First-principles data

Compound; Space group; Case; Theory; Theoretical VBM–CBM gap [eV]
Pd4Cu3In2; C2/m; -; HISS; 0.00
Ba2SbSnP (100); P21/m; d_slab = 22.1 Å; N12-SX; 0.51